Simulation summary

amorphous As2Se3, reaction As-Se + NH3 → As-NH2 + H-Se of one molecule with one As-Se bond, at one 2.46 Å bond picked for a low transition state, with the attacked As bonded to 3 Se, and the leaving Se to 2 As at an angle of 91° to the bond, in the product by r2SCAN+rVV10 (remark: a learned potential made the glass) → As–Se distance for the scissile bond (attacked to departing atom) 3.60 angstrom, distance of the molecule's nitrogen atom from the attacked arsenic atom 1.87 angstrom, distance d(N–H) between the molecule's N and the H being transferred 3.08 angstrom, distance between the leaving-group selenium and the transferring hydrogen 1.49 angstrom